- hydroxyl-covered monoclinic HfO2(001) with a bridging OH density of 7.6 × 10¹⁴ cm⁻², F atom (in ClF2; bonded to Cl) of reacted ClF3 (split into ClF2 (on Hf and O) and F (on Hf)), adsorbate coverage of 0.95 per nm²: PBEsol ΔSCF on r2SCAN+rVV10 geometries (remark: not checked against measurements; other products may be lower; less sure, as electrons probably drifted into a level that the hole pulls down) F 1s binding energy shift with respect to the mean F bonded to Cl in the free ClF3 molecule (3 atoms) -1.94 eV